TaW3Mo2N6 (space group P3m1)
functional: DFT-PBEsol
lattice constant a: 2.940 Å
lattice constant c: 18.82 Å

Ca7Mg2N5S (space group P1), close dopant pair
functional: hybrid DFT (HSE06)
lattice constant a: 7.643 Å
lattice constant b: 8.187 Å
lattice constant c: 9.817 Å
shortest distance between the two S atoms: 3.623 Å

YAl3C3 (space group P63/mmc), Ge substituting for Al (3-fold site), 1 in 24
functional: DFT (r2SCAN)
lattice constant a: 3.416 Å
lattice constant c: 17.27 Å
mean distance from the doped site to its 3 nearest neighbours: 1.960 Å
change in volume per atom: -0.126 %

CdCs2HSb (space group P21/m)
functional: DFT-PBEsol
lattice constant a: 7.830 Å
lattice constant b: 4.739 Å
lattice constant c: 10.49 Å
density: 4.522 g/cm³
mean distance to the nearest neighbour: 2.589 Å
β of the conventional cell: 109.0 °

Sn6Ge5Si (space group P3m1), Sb substituting for Sn (site 4 of 6), 1 in 24
functional: DFT (r2SCAN)
lattice constant a: 4.316 Å
lattice constant c: 21.37 Å
mean distance from the doped site to its 4 nearest neighbours: 2.782 Å
change in volume per atom: 0.219 %

Al3CuSi2Y3 (space group P-62m)
functional: DFT (r2SCAN)
lattice constant a: 6.907 Å
lattice constant c: 4.172 Å
density: 4.503 g/cm³
mean distance to the nearest neighbour: 2.712 Å
shortest distance between two atoms: 2.645 Å

Cd5SeTe5Zn (space group Cm), antimony substitutional on tellurium (Sb_Te) (site 1 of 5), on 1 of 15 sublattice sites
functional: DFT (r2SCAN)
lattice constant a: 16.83 Å
lattice constant b: 4.474 Å
lattice constant c: 10.90 Å
mean distance from the doped site to its 4 nearest neighbours: 2.718 Å
change in volume per atom: -0.213 %

ordered Hg0.375Zn0.625S0.125Se0.875 (space group Pm)
functional: DFT (r2SCAN)
lattice constant a: 8.249 Å
lattice constant b: 4.101 Å
lattice constant c: 12.36 Å